formula & space group & theory & remark & result \\
\hline
orthorhombic platinum tetrafluoride (PtF$_4$) & No. 43 & r2SCAN & without LO-TO splitting & highest zone-center phonon frequency 670 cm-1 \\
rhombohedral HfBaP$_2$ & No. 166 & r2SCAN & - & formation energy -1.3 eV/atom \\